First-principles data

Formula	Space group	Functional	Remark	Result
IrSn	R-3m	MS-B86bl	doubtful: it includes the strain energy of another functional's geometry	formation energy 0.11 eV atom⁻¹
ZrIrSi	P21/m	PBEsol	-	atomic volume 15.8 Å³ per atom